Simulation summary

* Co substituting for Rh at the coincidence interface of RhAl(110) with O-terminated α-quartz SiO2(0001), one solute atom per 1.25 nm², matched at 10:6 surface cells, rotated by 0°, SiO2 strained by 0.9% and -1.1%: GGA-PBEsol (remark: not checked against measurements; an idealized interface, with no sites tried inside the SiO2; the partner has distorted) solute binding energy at the most stable site relative to a substitutional site in bulk RhAl, negative if bound -1.07 eV
* Ge substituting for Al at the Σ5 (310)[001] symmetric tilt grain boundary in CsCl-type RhAl, one solute atom per 0.84 nm²: GGA-PBEsol (remark: not checked against measurements) solute binding energy at the most stable site relative to a substitutional site in bulk RhAl, negative if bound -0.68 eV